Ti2ZrWN2 (space group Amm2) by r2SCAN -> ΔE_f -1.10 eV/atom
AlRuTi (space group I4mm) by r2SCAN -> ΔE_f -0.68 eV/atom
AgCuI2 (space group I4/mcm) by LDA (remark: doubtful: it includes the strain energy of another functional's geometry) -> ΔE_f 0.07 eV/atom
ZnMgSe2 (space group P3m1) by PBEsol -> ΔE_f -0.92 eV/atom
InScN2 (space group P3m1) by rev-vdW-DF2 -> ΔE_f -0.90 eV/atom
GaBNAs (space group P-6m2) by PET-OMAD-S+D3(BJ) (machine-learned potential) -> ΔE_f 0.18 eV/atom
Rb3CsBr4 (space group Pm-3m) by PET-OMAD-S (machine-learned potential) -> ΔE_f -1.85 eV/atom
ZrHfCSi (space group P4/mmm) by r2SCAN -> ΔE_f -0.50 eV/atom
PdHf2 (space group I4/mmm) by r2SCAN -> ΔE_f -0.52 eV/atom
Ru3Pt (space group Pmmm) by PET-MAD-S 1.6 (machine-learned potential) -> ΔE_f 0.06 eV/atom
Li2NaSb (space group Fm-3m) by PET-OMat-S (machine-learned potential) -> ΔE_f -0.58 eV/atom
aluminium thiophosphate (AlPS4) (space group I-4) by PBEsol -> ΔE_f -0.58 eV/atom